Within DFT (LDA), rhombohedral AuVO₂ (gold vanadium oxide) [R3̄m] (+2.25% uniaxial strain along [0001]) is found to have a magnetization M of 0.2 Bohr magnetons per atom.

Within r2SCAN+rVV10, orthorhombic HfGeTi₂O₈ [Pmm2] is found to have a formation energy from the elements of -2.9 eV atom⁻¹.